Computed values

Task: estimate the DFT-PBEsol result for SrRh2B2 [Fddd].
Answer: energy of formation -0.55 eV per atom

Task: estimate the DFT-PBEsol result for Al3CuTi2 [P-6m2, No. 187].
Answer: energy of formation -0.35 eV per atom

Task: estimate the DFT-PBEsol result for KCsCAs2 [C2/m, No. 12] (SL with (m, n) = (4, 4)).
Answer: energy of formation 0.06 eV per atom

Q: What does DFT-PBEsol give for Mn2Nb5Ta5 [Pmma, No. 51] (SL with (m, n) = (2, 2))?
A: The energy of formation is -0.02 eV per atom.